Simulation summary

SnBaN2C2S2Cl2 (Pm, #6), -1.6% (001) biaxial strain by PBE => effective mass of electrons 0.88 m₀
Ti2N2O (Cmc21, #36) by PW91 => effective mass of electrons 0.93 m₀
magnesium oxide (R-3m, #166), +1.5% (0001) biaxial strain by PBE => effective mass of electrons 0.39 m₀
ScInZn3O6 (R3m, #160), uniaxial strain ∥ [11-20]: +3%, transverse dimensions constant by PBEsol => effective mass of electrons 0.25 m₀
TiHfSr2O6 (Amm2, #38), input structure: Amm2 (No. 38) by PBEsol+U => effective mass of electrons 2.72 m₀
Ti2LaKO6 (Fm-3m, #225) by PBE => effective mass of electrons 0.59 m₀
SnHf2SiO8 (I-4m2, #119), +3% biaxial strain in (001), no Poisson relaxation by LDA => effective mass of electrons 0.56 m₀
Y2HfTiO7 (Cm) by optB88-vdW => effective mass of electrons 2.45 m₀
Na4SrTe2F2 (P4/mmm) by PBE+D3(BJ) => effective mass of electrons 0.37 m₀
Al2GaN3 (C222, #21), +2% (100) biaxial strain by LDA (remark: doubtful) => effective mass of electrons 0.38 m₀
Ti5SiN8 (F-43m), +2% biaxial strain in the (001) plane, other dimensions held by PBEsol => effective mass of electrons 0.25 m₀
3C-gallium phosphide, -1% (110) biaxial strain by GLLB-SC => effective mass of electrons 0.34 m₀; vs experimental value: GaP (F-43m): electron mass = 0.25 m_e (n-type, cyclotron mass, B along [100], pulsed-field cyclotron resonance)